{"compound": "silver gallium disulfide (AgGaS2)", "space_group": "Pna2_1", "system": "Sb-for-S substitution (Sb_S) (site 2 of 2), site fraction 1/16", "method": "DFT-LDA", "total spin magnetic moment of the cell [Bohr magnetons]": 1, "maximum spin magnetic moment on a single atom [Bohr magnetons]": 0.517}
{"compound": "GST-124 (GeSb2Te4)", "space_group": "R3m", "system": "Ru-for-Sb substitution (Ru_Sb) (site 2 of 2), site fraction 1/8", "method": "r2SCAN+rVV10", "remark": "doubtful", "total spin magnetic moment of the cell [Bohr magnetons]": 0.281, "maximum spin magnetic moment on a single atom [Bohr magnetons]": 0.062}
{"compound": "yttrium uranium oxide (Y6UO12)", "space_group": "R-3", "system": "neutral Y vacancy (V_Y), calculated in a cell of 38 atoms", "method": "GAM", "total spin magnetic moment of the cell [Bohr magnetons]": 2.999, "maximum spin magnetic moment on a single atom [Bohr magnetons]": 0.513}
{"compound": "manganese bismuth sulfide (MnBi2S4)", "space_group": "P-1", "system": "Al-for-Mn substitution (Al_Mn) (site 2 of 2), site fraction 1/4", "method": "DFT (PBEsol)", "remark": "not the ground state; doubtful: it relaxed to a cell whose proportions differ from the given one's by over 8%", "total spin magnetic moment of the cell [Bohr magnetons]": 14.25, "maximum spin magnetic moment on a single atom [Bohr magnetons]": 4.132}
{"compound": "zirconium titanium vanadium sulfide (Zr2TiVS8)", "space_group": "P-3m1", "system": "neutral H interstitial defect (H_i), calculated in a cell of 36 atoms", "method": "rVV10", "remark": "doubtful: the moment doesn't fit the electron count, so bands are partly filled on this k-mesh", "total spin magnetic moment of the cell [Bohr magnetons]": 3.058, "maximum spin magnetic moment on a single atom [Bohr magnetons]": 1.218}
{"compound": "ZnN2H4Te", "space_group": "P2_1", "system": "neutral H vacancy (V_H) (site 1 of 4), calculated in a cell of 32 atoms", "method": "DFT (r2SCAN)", "total spin magnetic moment of the cell [Bohr magnetons]": 1}
{"compound": "strontium osmium hydride (Sr2OsH6)", "space_group": "Fm-3m", "system": "neutral Os vacancy (V_Os), calculated in a cell of 72 atoms", "method": "DFT (PBEsol)", "total spin magnetic moment of the cell [Bohr magnetons]": 2, "maximum spin magnetic moment on a single atom [Bohr magnetons]": 0.130}
{"compound": "SnGeSe2", "space_group": "Pmn21", "system": "Al substituting for Sn, 25% Al", "method": "SCAN", "total spin magnetic moment of the cell [Bohr magnetons]": 1, "maximum spin magnetic moment on a single atom [Bohr magnetons]": 0.187}